Simulation summary

rev-vdW-DF2 gives adsorbed CH<sub>3</sub>C(C)CH<sub>2</sub> on Ru(0001) a nearest surface Ru distance from adsorbate C of 2.00 angstrom, a longest carbon-carbon bond length in the adsorbate of 1.50 angstrom and a maximum C-H bond length within the adsorbate of 1.14 angstrom.